Computed values

α-quartz SiO2(0001) bearing 9.7 nm⁻² geminal silanols, OH-to-Cl exchanged at 6.3 nm⁻², one impact of a neutral 25 eV Ar atom, normal incidence, impact parameters 1.52 Å to Cl (0.7 Å above the surface) and 1.33 Å to O (2.2 Å below), slab at 0 K, depth measured from the topmost host atom, positive inward | r2SCAN molecular dynamics (remark: one trajectory, not a mean) | kinetic energy of the projectile (at 478.9 fs) 1.72 eV
Si(100)-(2×1), with one H on each dimer atom, after 3.4 exchanges per nm² of H for F, one impact of a neutral 25 eV Ar atom, incident along the normal, on a line that passes 1.44 Å from F 1.5 Å above the top and 1.75 Å from Si at the top, slab at 0 K, depths below the host's highest atom, negative above it | r2SCAN molecular dynamics (remark: one trajectory, not a mean) | kinetic energy of the projectile (at 1.2 fs) 25.01 eV | kinetic energy of the projectile (at 7.1 fs) 24.91 eV | kinetic energy of the projectile (at 13 fs) 24.04 eV | kinetic energy of the projectile (at 19 fs) 21.14 eV | kinetic energy of the projectile (at 25.4 fs) 18.98 eV | kinetic energy of the projectile (at 32.1 fs) 18.00 eV
β-phase Si3N4(0001) functionalized with 6.0 NH2 nm⁻² and 6.0 NH nm⁻², one impact of a neutral 50 eV Ar atom, θ = 0°, aim point 0.1 Å from the topmost Si atom, impact parameters 0.52 Å to H at 0.9 Å above the top and 0.98 Å to N at the top, T = 0 K, depth positive below the host's topmost atom and negative above | r2SCAN molecular dynamics (remark: one trajectory, not a mean) | kinetic energy of the projectile (at 29.3 fs) 15.99 eV | kinetic energy of the projectile (at 31.8 fs) 10.02 eV | kinetic energy of the projectile (at 60 fs) 2.16 eV | kinetic energy of the projectile (at 93.5 fs) 3.24 eV | kinetic energy of the projectile (at 124.1 fs) 3.27 eV | kinetic energy of the projectile (at 155.5 fs) 3.27 eV